## silicon nitride Si-N scission by HF2⁻ with NH4⁺ (aqueous, cluster model Si(NH2)2(OH)-NH2), associative mechanism, 3 additional explicit waters, preformed etchant complex at 1 mol/L
LC-ωPBE-D3(BJ)/SMD//B3LYP-D4 results
remark: this method missed its lab check
Gibbs energy of the reactant complex relative to the separated reactants (25 °C): -8.3 kJ/mol
Gibbs energy of the first transition state relative to the separated reactants (Si-F forms, 25 °C): 14.7 kJ/mol
Gibbs energy of the intermediate relative to the separated reactants (adduct, 25 °C): -36.8 kJ/mol
Gibbs energy of the second transition state relative to the separated reactants (Si-N breaks, 25 °C): -10.1 kJ/mol
Gibbs energy of the product complex relative to the separated reactants (25 °C): -98.8 kJ/mol

## cleavage of the Mo–O bond by aqueous F⁻ in the MoO2(OH)-OMoO2OH cluster model of MoO3, 6 additional explicit water molecules, 1 M etchant, pathway in which the metal first binds the incoming group
LC-ωPBE-D3(BJ)/SMD//B3LYP-D4 results
remark: this method missed its lab check; includes the metal's uptake of water; the metal may hold too few waters; forms with a further bridge, which can be much lower, were left out
Gibbs energy of the reactant complex relative to the separated reactants (25 °C): -39.0 kJ/mol
Gibbs energy of the first transition state relative to the separated reactants (Mo-F forms and H transfer, 25 °C): -18.8 kJ/mol
Gibbs energy of the intermediate relative to the separated reactants (with the bond whole and a new group other than water on the metal, 25 °C): -64.2 kJ/mol
Gibbs energy of the product complex relative to the separated reactants (25 °C): -34.7 kJ/mol

## aqueous-phase Si–C bond cleavage by H2O in a Si(CH3)(OH)2-CH3 cluster model of low-k organosilicate glass, dissociative (D) path, 3 added explicit waters, pure H2O
PBE0-D3(BJ)/SMD//B3LYP-D4 results
remark: this method missed its lab check
Gibbs energy of the reactant complex relative to the separated reactants (25 °C): 7.7 kJ/mol
Gibbs energy of the first transition state relative to the separated reactants (Si-C breaks and 3 H transfers, 25 °C): 189.3 kJ/mol
Gibbs energy of the intermediate relative to the separated reactants (with the bond broken and nothing in its place, 25 °C): 110.2 kJ/mol
Gibbs energy of the product complex relative to the separated reactants (25 °C): -77.3 kJ/mol

## aqueous-phase rupture of the Hf–N linkage in Hf(OH)3-NHHf(OH)3, a molecular model of surface-oxidised hafnium nitride, by water alone, pure-water hydrolysis, 3 explicit water molecules added
ωB97M-V/SMD//B3LYP-D4 results
remark: this method missed its lab check; includes the metal's uptake of water; the metal may hold too few waters; forms with a further bridge, which can be much lower, were left out
Gibbs energy of the reactant complex relative to the separated reactants (25 °C): -180.9 kJ/mol
Gibbs energy of the transition state relative to the separated reactants (Hf-N breaks, 25 °C): -112.3 kJ/mol
Gibbs energy of the product complex relative to the separated reactants (25 °C): -206.9 kJ/mol

## water-induced rupture of the Si–Si bond in the model SiGe cluster Si(OH)3-Si(SiH3)2GeH3 in aqueous medium, associative pathway in pure water, 3 extra explicit H2O
PBE0-D3(BJ)/SMD//B3LYP-D4 results
remark: this method missed its lab check
Gibbs energy of the reactant complex relative to the separated reactants (25 °C): 0.2 kJ/mol
Gibbs energy of the first transition state relative to the separated reactants (Si-O forms, 25 °C): 59.9 kJ/mol
Gibbs energy of the first intermediate relative to the separated reactants (adduct, 25 °C): 51.4 kJ/mol
Gibbs energy of the second transition state relative to the separated reactants (Si-Si breaks, 25 °C): 71.4 kJ/mol
Gibbs energy of the second intermediate relative to the separated reactants (with the bond broken and a new group on the center, 25 °C): 48.2 kJ/mol
Gibbs energy of the third transition state relative to the separated reactants (H transfer, 25 °C): 63.6 kJ/mol

## oxidative attack of H2O2 on the Ga–P bond of the Ga(OH)2(H2O)–PH2 cluster model of GaP in water, 1 extra explicit H2O, 1 M etchant, multistep oxidation
PBE0-D3(BJ)/SMD//B3LYP-D4 results
remark: this method missed its lab check; includes the metal's uptake of water; the metal may hold too few waters
Gibbs energy of the reactant complex relative to the separated reactants (25 °C): -4.0 kJ/mol
Gibbs energy of the first transition state relative to the separated reactants (Ga-O forms, 25 °C): 31.8 kJ/mol
Gibbs energy of the first intermediate relative to the separated reactants (with the bond whole and a new group other than water on the metal, 25 °C): 12.6 kJ/mol
Gibbs energy of the second transition state relative to the separated reactants (3 H transfers, 25 °C): 61.0 kJ/mol
Gibbs energy of the second intermediate relative to the separated reactants (with the bond whole and a new group other than water on the metal, 25 °C): 26.0 kJ/mol
Gibbs energy of the third transition state relative to the separated reactants (P-O forms, Ga-P breaks, O-O breaks and H transfer, 25 °C): 82.9 kJ/mol

## Al-O bond-breaking reaction in wet etching of Al silicate by aqueous HF (cluster model Al(OH)2(H2O)-OSi(OH)3), 3 additional explicit water molecules, 1 M etchant, pathway in which the metal first binds the incoming group
ωB97M-V/SMD//B3LYP-D4 results
remark: this method missed its lab check; includes the metal's uptake of water; the metal may hold too few waters; forms with a further bridge, which can be much lower, were left out
Gibbs energy of the reactant complex relative to the separated reactants (25 °C): -17.8 kJ/mol
Gibbs energy of the second transition state relative to the separated reactants (H transfer, 25 °C): -20.2 kJ/mol

## the aqueous cleavage of the Si-H bond of SiH-H on an edge of a ten-atom cage cut from silicon and capped with H, as on a (100) face (a cluster model of silicon) by HF2⁻ with NH4⁺, 3 further explicit waters, etchant at 1 mol/L, its parts already together, associative path
LC-ωPBE-D3(BJ)/SMD//B3LYP-D4 results
remark: this method missed its lab check
Gibbs energy of the reactant complex relative to the separated reactants (25 °C): 31.6 kJ/mol
Gibbs energy of the first transition state relative to the separated reactants (Si-F forms and 2 H transfers, 25 °C): 78.3 kJ/mol
Gibbs energy of the intermediate relative to the separated reactants (adduct, 25 °C): 69.8 kJ/mol
Gibbs energy of the second transition state relative to the separated reactants (Si-H breaks and H transfer, 25 °C): 88.6 kJ/mol
Gibbs energy of the product complex relative to the separated reactants (25 °C): -13.2 kJ/mol

## Si-H bond of Si(SiH3)(OH)2-H, a cluster model of Si, cleaved in water by HF2⁻ with NH4⁺, associative mechanism, 3 additional explicit waters, preformed etchant complex at 1 mol/L
PBE0-D3(BJ)/SMD//B3LYP-D4 results
remark: this method missed its lab check
Gibbs energy of the reactant complex relative to the separated reactants (25 °C): 10.9 kJ/mol
Gibbs energy of the first transition state relative to the separated reactants (Si-F forms, 25 °C): 48.5 kJ/mol
Gibbs energy of the intermediate relative to the separated reactants (adduct, 25 °C): 31.8 kJ/mol
Gibbs energy of the second transition state relative to the separated reactants (Si-H breaks and 2 H transfers, 25 °C): 55.4 kJ/mol
Gibbs energy of the product complex relative to the separated reactants (25 °C): -81.4 kJ/mol

## oxalic acid cleavage of the Ga-N bond in Ga(OH)2(H2O)-NHGa(OH)2(H2O), a cluster model of GaN, in aqueous solution, 3 additional explicit water molecules, 1 M etchant, pathway in which the metal first binds the incoming group
r2SCAN-D4/SMD//B3LYP-D4 results
remark: this method missed its lab check; includes the metal's uptake of water; the metal may hold too few waters; forms with a further bridge, which can be much lower, were left out
Gibbs energy of the reactant complex relative to the separated reactants (25 °C): -38.0 kJ/mol
Gibbs energy of the first transition state relative to the separated reactants (Ga-O forms and H transfer, 25 °C): -27.6 kJ/mol
Gibbs energy of the first intermediate relative to the separated reactants (with the bond whole and a new group other than water on the metal, 25 °C): -42.4 kJ/mol
Gibbs energy of the second transition state relative to the separated reactants (Ga-O forms, 25 °C): -39.2 kJ/mol
Gibbs energy of the second intermediate relative to the separated reactants (with the bond whole and a new group other than water on the metal, 25 °C): -85.4 kJ/mol
Gibbs energy of the product complex relative to the separated reactants (25 °C): -110.3 kJ/mol

## aqueous cleavage of the Sn-O bond of Sn(CH3)(OH)2-OSn(OH)2CH3 (a cluster model of a tin-oxo resist) by H2O2 (keeping its O-O bond), 3 additional explicit water molecules, 1 M etchant, pathway in which the metal first binds the incoming group
ωB97M-V/C-PCM//B3LYP-D4 results
remark: this method missed its lab check; includes the metal's uptake of water; the metal may hold too few waters; forms with a further bridge, which can be much lower, were left out
Gibbs energy of the reactant complex relative to the separated reactants (25 °C): -25.2 kJ/mol
Gibbs energy of the first transition state relative to the separated reactants (Sn-O forms, 25 °C): -15.0 kJ/mol
Gibbs energy of the first intermediate relative to the separated reactants (with the bond whole and a new group other than water on the metal, 25 °C): -28.1 kJ/mol
Gibbs energy of the second transition state relative to the separated reactants (H transfer, 25 °C): -19.5 kJ/mol
Gibbs energy of the second intermediate relative to the separated reactants (with the bond whole and a new group other than water on the metal, 25 °C): -23.2 kJ/mol
Gibbs energy of the third transition state relative to the separated reactants (Sn-O breaks, 25 °C): -7.6 kJ/mol

## wet chemical oxidation of the Si-Ge bond in SiGe (cluster model SiH2(GeH3)-GeH3) by HO2⁻ in water, no extra waters treated explicitly, 1 molar etchant, oxidation in multiple steps
LC-ωPBE-D3(BJ)/SMD//B3LYP-D4 results
remark: this method missed its lab check; with so few waters the separated reactants lie too high, so the etchant seems too reactive
Gibbs energy of the reactant complex relative to the separated reactants (25 °C): 25.2 kJ/mol
Gibbs energy of the intermediate relative to the separated reactants (adduct, 25 °C): -1.4 kJ/mol
Gibbs energy of the second transition state relative to the separated reactants (Ge-O forms, Si-Ge breaks and O-O breaks, 25 °C): 42.3 kJ/mol
Gibbs energy of the product complex relative to the separated reactants (25 °C): -419.4 kJ/mol

## Si(NH2)3-NH2 + H3O⁺ acid hydrolysis reaction in water (Si–N cleavage, silicon nitride cluster model), 4 extra explicit H2O, [etchant] = 1 M, associative pathway
PBE0-D3(BJ)/SMD//B3LYP-D4 results
remark: this method missed its lab check
Gibbs energy of the reactant complex relative to the separated reactants (25 °C): -36.1 kJ/mol
Gibbs energy of the first transition state relative to the separated reactants (Si-O forms, 25 °C): -13.0 kJ/mol
Gibbs energy of the second intermediate relative to the separated reactants (adduct, 25 °C): -24.7 kJ/mol
Gibbs energy of the third intermediate relative to the separated reactants (adduct, 25 °C): -95.1 kJ/mol
Gibbs energy of the fourth intermediate relative to the separated reactants (adduct, 25 °C): -96.9 kJ/mol
Gibbs energy of the fourth transition state relative to the separated reactants (Si-N breaks, 25 °C): -57.2 kJ/mol

## the aqueous oxidation of the Si-Si bond of SiH(SiH3)F-SiH3 (a cluster model of silicon) by ClO⁻, 3 further explicit waters, etchant at 1 mol/L, multistep oxidation
ωB97M-V/SMD//B3LYP-D4 results
remark: this method missed its lab check
Gibbs energy of the reactant complex relative to the separated reactants (25 °C): 19.4 kJ/mol
Gibbs energy of the intermediate relative to the separated reactants (adduct, 25 °C): -5.3 kJ/mol
Gibbs energy of the second transition state relative to the separated reactants (Si-O forms, Si-Si breaks and O-Cl breaks, 25 °C): 33.2 kJ/mol
Gibbs energy of the product complex relative to the separated reactants (25 °C): -494.4 kJ/mol

## attack by two HF(aq) on the SiN_x model cluster Si(NH2)2(OH)-NH2 with rupture of the Si–N bond, associative mechanism, 3 additional explicit waters, preformed etchant complex at 1 mol/L
PBE0-D3(BJ)/SMD//B3LYP-D4 results
remark: this method missed its lab check
Gibbs energy of the reactant complex relative to the separated reactants (25 °C): -21.1 kJ/mol
Gibbs energy of the first transition state relative to the separated reactants (Si-F forms, 25 °C): -0.1 kJ/mol
Gibbs energy of the first intermediate relative to the separated reactants (adduct, 25 °C): -52.6 kJ/mol
Gibbs energy of the second transition state relative to the separated reactants (H transfer, 25 °C): -46.2 kJ/mol
Gibbs energy of the second intermediate relative to the separated reactants (adduct, 25 °C): -92.8 kJ/mol
Gibbs energy of the third transition state relative to the separated reactants (Si-N breaks, 25 °C): -46.3 kJ/mol

## the aqueous cleavage of the Si-O bond of Si(OH)2F-OSiH3 (a cluster model of SiO2) by water, 6 further explicit waters, in pure water, associative path
ωB97M-V/SMD//B3LYP-D4 results
remark: this method missed its lab check
Gibbs energy of the reactant complex relative to the separated reactants (25 °C): 11.4 kJ/mol
Gibbs energy of the first transition state relative to the separated reactants (Si-O forms, 25 °C): 36.7 kJ/mol
Gibbs energy of the first intermediate relative to the separated reactants (adduct, 25 °C): 30.9 kJ/mol
Gibbs energy of the second intermediate relative to the separated reactants (adduct, 25 °C): 46.7 kJ/mol
Gibbs energy of the third intermediate relative to the separated reactants (adduct, 25 °C): 48.0 kJ/mol
Gibbs energy of the product complex relative to the separated reactants (25 °C): 21.8 kJ/mol

## reaction of aqueous H2PO4⁻ with the arsenic-doped oxide model cluster Si(OH)3-OAs(OH)2 that breaks the Si–O bond, 3 extra explicit H2O, [etchant] = 1 M, associative pathway
r2SCAN-D4/SMD//B3LYP-D4 results
remark: this method missed its lab check
Gibbs energy of the reactant complex relative to the separated reactants (25 °C): -4.2 kJ/mol
Gibbs energy of the first transition state relative to the separated reactants (Si-O forms, 25 °C): 38.7 kJ/mol
Gibbs energy of the intermediate relative to the separated reactants (adduct, 25 °C): 25.9 kJ/mol
Gibbs energy of the second transition state relative to the separated reactants (Si-O breaks and H transfer, 25 °C): 43.7 kJ/mol
Gibbs energy of the product complex relative to the separated reactants (25 °C): -9.0 kJ/mol

## water attack on cluster-modeled SiO2 (SiF3-OSiH3) with Si-O bond rupture in aqueous solution, associative pathway in pure water, 6 extra explicit H2O
ωB97M-V/SMD//B3LYP-D4 results
remark: this method missed its lab check
Gibbs energy of the reactant complex relative to the separated reactants (25 °C): 22.7 kJ/mol
Gibbs energy of the first intermediate relative to the separated reactants (adduct, 25 °C): 3.1 kJ/mol
Gibbs energy of the second transition state relative to the separated reactants (H transfer, 25 °C): 3.5 kJ/mol
Gibbs energy of the second intermediate relative to the separated reactants (adduct, 25 °C): -0.7 kJ/mol
Gibbs energy of the product complex relative to the separated reactants (25 °C): 9.7 kJ/mol

## water attack on cluster-modeled ScN (ScCl2(H2O)-NHSc(OH)2(H2O)) with Sc-N bond rupture in aqueous solution, pure-water hydrolysis, 3 explicit water molecules added
PBE0-D3(BJ)/SMD//B3LYP-D4 results
remark: this method missed its lab check; includes the metal's uptake of water; the metal may hold too few waters; forms with a further bridge, which can be much lower, were left out
Gibbs energy of the reactant complex relative to the separated reactants (25 °C): -80.8 kJ/mol
Gibbs energy of the transition state relative to the separated reactants (Sc-N breaks and H transfer, 25 °C): -22.2 kJ/mol
Gibbs energy of the product complex relative to the separated reactants (25 °C): -137.5 kJ/mol

## the aqueous cleavage of the Si-O bond of Si(NH2)2(OH)-OSiH3 (a cluster model of silicon oxynitride) by OH⁻ with N(CH3)4⁺, 3 further explicit waters, etchant at 1 mol/L, its parts already together, associative path
PBE0-D3(BJ)/SMD//B3LYP-D4 results
remark: this method missed its lab check
Gibbs energy of the reactant complex relative to the separated reactants (25 °C): -8.4 kJ/mol
Gibbs energy of the first transition state relative to the separated reactants (Si-O forms, 25 °C): 46.7 kJ/mol
Gibbs energy of the intermediate relative to the separated reactants (adduct, 25 °C): 13.1 kJ/mol
Gibbs energy of the second transition state relative to the separated reactants (Si-O breaks, 25 °C): 36.5 kJ/mol
Gibbs energy of the product complex relative to the separated reactants (25 °C): -12.2 kJ/mol

## Si–N bond cleavage by aqueous OH⁻ in the silicon nitride cluster model SiF3-N(SiH3)2, associative path, 1 extra explicit water, 1 M etchant
r2SCAN-D4/SMD//B3LYP-D4 results
remark: this method missed its lab check; with so few waters the separated reactants lie too high, so the etchant seems too reactive
Gibbs energy of the reactant complex relative to the separated reactants (25 °C): 26.6 kJ/mol
Gibbs energy of the intermediate relative to the separated reactants (adduct, 25 °C): -106.6 kJ/mol
Gibbs energy of the second transition state relative to the separated reactants (Si-N breaks and 2 H transfers, 25 °C): -25.8 kJ/mol
Gibbs energy of the product complex relative to the separated reactants (25 °C): -125.1 kJ/mol

## oxidation of the Si-Si bond in the silicon cluster model SiH(OH)2-SiH3 by aqueous H2O2/HF, +3 explicit H2O, [preassociated etchant] = 1 M, stepwise oxidation
ωB97M-V/C-PCM//B3LYP-D4 results
remark: this method missed its lab check
Gibbs energy of the reactant complex relative to the separated reactants (25 °C): 16.2 kJ/mol
Gibbs energy of the intermediate relative to the separated reactants (adduct, 25 °C): 69.8 kJ/mol
Gibbs energy of the second transition state relative to the separated reactants (Si-O forms, Si-Si breaks, O-O breaks and 2 H transfers, 25 °C): 93.6 kJ/mol
Gibbs energy of the product complex relative to the separated reactants (25 °C): -543.1 kJ/mol

## etch reaction in which HCl in water breaks the Zn-O bond of Zn(OH)(H2O)2-OSn(OH)3 (a cluster mimicking IGZO, ITO or another oxide of In, Ga, Zn or Sn), microsolvated by 3 additional H2O, c(preassociated etchant) = 1 mol/L, entering ligand first adds to the metal center
ωB97M-V/C-PCM//B3LYP-D4 results
remark: this method missed its lab check; includes the metal's uptake of water; the metal may hold too few waters; forms with a further bridge, which can be much lower, were left out
Gibbs energy of the reactant complex relative to the separated reactants (25 °C): -165.6 kJ/mol
Gibbs energy of the first transition state relative to the separated reactants (Zn-Cl forms, 25 °C): -152.3 kJ/mol
Gibbs energy of the intermediate relative to the separated reactants (with the bond whole and a new group other than water on the metal, 25 °C): -183.7 kJ/mol
Gibbs energy of the second transition state relative to the separated reactants (Zn-O breaks, 25 °C): -154.0 kJ/mol
Gibbs energy of the product complex relative to the separated reactants (25 °C): -177.2 kJ/mol

## aqueous cleavage of the Ge-O bond of Ge(GeH3)(OH)2-OGeH3 (a cluster model of germanium's native oxide) by water, associative pathway in pure water, 3 extra explicit H2O
PBE0-D3(BJ)/SMD//B3LYP-D4 results
remark: this method missed its lab check
Gibbs energy of the reactant complex relative to the separated reactants (25 °C): 12.5 kJ/mol
Gibbs energy of the first transition state relative to the separated reactants (Ge-O forms and 2 H transfers, 25 °C): 85.8 kJ/mol
Gibbs energy of the intermediate relative to the separated reactants (adduct, 25 °C): 43.7 kJ/mol
Gibbs energy of the product complex relative to the separated reactants (25 °C): 17.5 kJ/mol

## OH⁻-induced Si–H bond rupture in Si(SiH3)3-H (a molecular model of silicon) in aqueous media, 4 extra explicit H2O, [etchant] = 1 M, associative pathway
DLPNO-CCSD(T)/CBS//B3LYP-D4 plus ωB97M-V/SMD solvation results
remark: this method missed its lab check
Gibbs energy of the reactant complex relative to the separated reactants (25 °C): 30.6 kJ/mol
Gibbs energy of the first transition state relative to the separated reactants (Si-O forms, 25 °C): 59.2 kJ/mol
Gibbs energy of the intermediate relative to the separated reactants (adduct, 25 °C): 46.1 kJ/mol
Gibbs energy of the second transition state relative to the separated reactants (Si-H breaks and H transfer, 25 °C): 88.9 kJ/mol
Gibbs energy of the product complex relative to the separated reactants (25 °C): -51.6 kJ/mol

## the aqueous cleavage of the Si-N bond of Si(OH)3-NHSi(OH)3 (a cluster model of silicon nitride) by HO2⁻ (keeping its O-O bond), 3 further explicit waters, etchant at 1 mol/L, associative path
ωB97M-V/C-PCM//B3LYP-D4 results
remark: this method missed its lab check
Gibbs energy of the reactant complex relative to the separated reactants (25 °C): -26.2 kJ/mol
Gibbs energy of the first transition state relative to the separated reactants (Si-O forms, 25 °C): 9.6 kJ/mol
Gibbs energy of the first intermediate relative to the separated reactants (adduct, 25 °C): -7.5 kJ/mol
Gibbs energy of the second transition state relative to the separated reactants (H transfer, 25 °C): 26.6 kJ/mol
Gibbs energy of the second intermediate relative to the separated reactants (adduct, 25 °C): -11.1 kJ/mol
Gibbs energy of the third transition state relative to the separated reactants (Si-N breaks, 25 °C): -0.4 kJ/mol

## aqueous cleavage of the Sn-O bond of Sn(CH3)2(OH)-OSn(OH)2CH3 (a cluster model of a tin-oxo resist) by acid hydrolysis with H3O⁺, explicit solvation by 3 extra waters, 1 molar etchant, hydrolytic mechanism
LC-ωPBE-D3(BJ)/SMD//B3LYP-D4 results
remark: this method missed its lab check; includes the metal's uptake of water; the metal may hold too few waters; forms with a further bridge, which can be much lower, were left out
Gibbs energy of the reactant complex relative to the separated reactants (25 °C): -27.7 kJ/mol
Gibbs energy of the product complex relative to the separated reactants (25 °C): -20.0 kJ/mol

## Si(GeH3)3-H + CH3CO3H + HF in water, oxidation at the Si-H bond (cluster model of SiGe), 3 extra explicit H2O, preassociated etchant at 1 mol/L, concerted oxidation
ωB97M-V/C-PCM//B3LYP-D4 results
remark: this method missed its lab check
Gibbs energy of the reactant complex relative to the separated reactants (25 °C): 35.7 kJ/mol
Gibbs energy of the transition state relative to the separated reactants (Si-O forms, H-O forms, Si-H breaks, O-O breaks and 4 H transfers, 25 °C): 147.0 kJ/mol
Gibbs energy of the product complex relative to the separated reactants (25 °C): -377.9 kJ/mol

## the aqueous cleavage of the Si-O bond of Si(OH)F2-OSiH3 (a cluster model of SiO2) by water, no further explicit waters, etchant at 1 mol/L, associative path
ωB97M-V/SMD//B3LYP-D4 results
remark: this method missed its lab check
Gibbs energy of the reactant complex relative to the separated reactants (25 °C): 2.7 kJ/mol
Gibbs energy of the first transition state relative to the separated reactants (Si-O forms, 25 °C): 30.3 kJ/mol
Gibbs energy of the intermediate relative to the separated reactants (adduct, 25 °C): 28.9 kJ/mol
Gibbs energy of the second transition state relative to the separated reactants (Si-O breaks and H transfer, 25 °C): 120.7 kJ/mol
Gibbs energy of the product complex relative to the separated reactants (25 °C): 21.7 kJ/mol

## the aqueous cleavage of the Si-H bond of SiH2(SiH3)-H (a cluster model of silicon) by water (helped by NH3), 3 further explicit waters, etchant at 1 mol/L, associative path
LC-ωPBE-D3(BJ)/SMD//B3LYP-D4 results
remark: this method missed its lab check
Gibbs energy of the reactant complex relative to the separated reactants (25 °C): 28.5 kJ/mol
Gibbs energy of the first transition state relative to the separated reactants (Si-O forms and H transfer, 25 °C): 75.9 kJ/mol
Gibbs energy of the intermediate relative to the separated reactants (adduct, 25 °C): 71.9 kJ/mol
Gibbs energy of the second transition state relative to the separated reactants (Si-N forms, Si-H breaks and H transfer, 25 °C): 89.8 kJ/mol
Gibbs energy of the product complex relative to the separated reactants (25 °C): -28.6 kJ/mol

## [BF3-OSiH3]⁻ + OH⁻ reaction (B–O bond cleavage, aqueous, cluster model of borosilicate glass), 3 additional explicit water molecules, 1 M etchant, direct pathway without adduct formation
ωB97M-V/SMD//B3LYP-D4 results
remark: this method missed its lab check; continuum solvation is poor at so high a charge
Gibbs energy of the reactant complex relative to the separated reactants (25 °C): 32.3 kJ/mol
Gibbs energy of the transition state relative to the separated reactants (B-O forms, B-O breaks and H transfer, 25 °C): 190.5 kJ/mol
Gibbs energy of the product complex relative to the separated reactants (25 °C): 4.3 kJ/mol

## aqueous-phase Si–N bond breaking by H3PO4 in silicon nitride modeled by the SiF3-NHSi(OH)3 cluster, 3 extra explicit H2O, [etchant] = 1 M, associative pathway
LC-ωPBE-D3(BJ)/SMD//B3LYP-D4 results
remark: this method missed its lab check
Gibbs energy of the reactant complex relative to the separated reactants (25 °C): 23.6 kJ/mol
Gibbs energy of the first intermediate relative to the separated reactants (adduct, 25 °C): -1.2 kJ/mol
Gibbs energy of the second transition state relative to the separated reactants (H transfer, 25 °C): 24.7 kJ/mol
Gibbs energy of the second intermediate relative to the separated reactants (adduct, 25 °C): -18.4 kJ/mol
Gibbs energy of the third transition state relative to the separated reactants (Si-O forms, 25 °C): 5.8 kJ/mol
Gibbs energy of the third intermediate relative to the separated reactants (adduct, 25 °C): -33.9 kJ/mol